Simulation summary

Calculations on neutral interstitial Cd (Cd_i) in Cd5 Hg2 Se1 Te6 (No. 44) (28-atom supercell, referenced to the pure elements) with MACE-MPA-0 (machine-learned potential) yield an E_form of 1.05 eV. Calculations on a neutral Si vacancy (V_Si) in As1 Cu1 Si1 Zr1 (No. 129) (32-atom supercell, referenced to the pure elements) with DFT-PBEsol yield an E_form of 2.14 eV. Calculations on a neutral P vacancy (V_P) in ordered Al0.75Ga0.25P (No. 215) (32-atom supercell, referenced to the pure elements) with PW91 (remark: doubtful: it includes the strain energy of another functional's geometry) yield an E_form of 3.92 eV. Calculations on a neutral N vacancy (V_N) (site 3 of 4) in C1 N4 Nb2 Ti3 (No. 8) (30-atom supercell, referenced to the pure elements) with PET-OMat-S (machine-learned potential) yield an E_form of 2.33 eV. Calculations on neutral interstitial Ge (Ge_i) in hexagonal-diamond Ge (48-atom supercell, referenced to the pure elements) with Tersoff (force field) yield an E_form of 3.90 eV. Calculations on neutral interstitial O (O_i) in Hf1 Te2 (No. 164) (Hf-rich limit, 27-atom supercell) with MACE-MPA-0 (machine-learned potential) (remark: doubtful: it includes the strain energy of another functional's geometry) yield an E_form of -2.26 eV. With DFT-PBE, we obtain for a neutral Zr vacancy (V_Zr) (site 3 of 4) in ordered Hf0.125Zr0.875N (No. 12) (32-atom supercell, referenced to the pure elements) (remark: doubtful) an E_form of 2.45 eV. Calculations on a neutral Si vacancy (V_Si) in C1 Ge1 Si1 Sn1 (No. 160) (28-atom supercell, referenced to the pure elements) with DFT (LDA) (remark: doubtful: it includes the strain energy of another functional's geometry) yield an E_form of 2.93 eV.